DFT results

ZnCd3S4 (space group P63mc) by r2SCAN meta-GGA -> orientation-averaged phonon thermal conductivity at 300 K 9.619 W/mK, κ_L (⊥ c, 300 K) 9.137 W/mK, phonon thermal conductivity along the c-axis at 300 K 10.58 W/mK, directionally averaged lattice thermal conductivity at 300 K without isotope scattering 10.08 W/mK
hexagonal silver aluminum oxide (AgAlO2) (space group #194) by r2SCAN meta-GGA -> orientation-averaged phonon thermal conductivity at 300 K 43.69 W/mK, κ_L (⊥ c, 300 K) 46.91 W/mK, phonon thermal conductivity along the c-axis at 300 K 37.24 W/mK, directionally averaged lattice thermal conductivity at 300 K without isotope scattering 44.25 W/mK
rhombohedral sodium lithium calcium phosphide (Na2Li2CaP2) (space group #166) by r2SCAN meta-GGA -> orientation-averaged phonon thermal conductivity at 300 K 2.014 W/mK, κ_L (⊥ c, 300 K) 2.183 W/mK, phonon thermal conductivity along the c-axis at 300 K 1.675 W/mK, directionally averaged lattice thermal conductivity at 300 K without isotope scattering 2.021 W/mK
rhombohedral Ge7Si (space group #146) by PET-OMat-S (machine-learned potential) (remark: metallic, and in good metals electrons carry most of the heat; the lattice part leaves out scattering by electrons, so may be too high) -> orientation-averaged phonon thermal conductivity at 300 K 7.659 W/mK, κ_L (⊥ c, 300 K) 7.586 W/mK, phonon thermal conductivity along the c-axis at 300 K 7.805 W/mK, directionally averaged lattice thermal conductivity at 300 K without isotope scattering 7.987 W/mK
Ga2O3 (space group R-3) by PET-OMAD-S+D3(BJ) (machine-learned potential) -> orientation-averaged phonon thermal conductivity at 300 K 6.962 W/mK, κ_L (⊥ c, 300 K) 7.873 W/mK, phonon thermal conductivity along the c-axis at 300 K 5.140 W/mK, directionally averaged lattice thermal conductivity at 300 K without isotope scattering 6.991 W/mK; vs expt.: Ga2O3 (β, C2/m): thermal conductivity 21 W/(m K)
HgZnTe2 (space group P-4m2) by r2SCAN meta-GGA -> orientation-averaged phonon thermal conductivity at 300 K 1.795 W/mK, κ_L (⊥ c, 300 K) 2.042 W/mK, phonon thermal conductivity along the c-axis at 300 K 1.302 W/mK, directionally averaged lattice thermal conductivity at 300 K without isotope scattering 1.811 W/mK
wolframite-type MgO4W by PET-OMAD-S (machine-learned potential) -> orientation-averaged phonon thermal conductivity at 300 K 6.937 W/mK, directionally averaged lattice thermal conductivity at 300 K without isotope scattering 7.000 W/mK
tetragonal aluminum gallium nitride (AlGaN2) (space group #129), 2:2 superlattice by PET-OMAD-S+D3(BJ) (machine-learned potential) -> orientation-averaged phonon thermal conductivity at 300 K 20.16 W/mK, κ_L (⊥ c, 300 K) 21.50 W/mK, phonon thermal conductivity along the c-axis at 300 K 17.46 W/mK, directionally averaged lattice thermal conductivity at 300 K without isotope scattering 20.29 W/mK